Simulation summary

| formula | symmetry | theory | volume [Å3/atom] |
|---|---|---|---|
| TiReFeRh | #99 | LDA | 13 |